{"formula": "methylated amorphous SiO2 with 2.8 Si-CH3/nm² and 1.4 OH/nm² (model of SiOCH)", "case": "reaction O-H* + Mo(NtBu)2(NMe2)2 → O-Mo(NtBu)(NHtBu)(NMe2)2* (Mo(NtBu)2(NMe2)2 = bis(tert-butylimido)bis(dimethylamido)molybdenum), simulation cell cross-section 1.45 nm²", "xc": "r2SCAN+rVV10", "remark": "one patch of a glass that a learned potential made; the slab may have a lower form", "Bader charge of the reacting H atom at the transition state [e]": 0.55, "Bader charge of the reacting Mo atom at the transition state [e]": 2.31, "Bader charge of the reacting N atom at the transition state [e]": -1.22}
{"formula": "a-Si3N4 with 4.3 NH2/nm² and 4.3 NH/nm²", "case": "reaction N-H* + HfCl4 → N-HfCl3* + HCl at a full inhibitor layer of butanoic acid (bound by nPrCOOH + NH2* → C4H7O2* + NH3; 4.3 per nm²), less one molecule per cell,, simulation cell cross-section 1.16 nm²", "xc": "r2SCAN+rVV10", "remark": "one patch of a glass that a learned potential made; the slab has a lower form", "Bader charge of the reacting H atom at the transition state [e]": 0.42, "Bader charge of the reacting Hf atom at the transition state [e]": 2.51, "Bader charge of the reacting Cl atom at the transition state [e]": -0.59}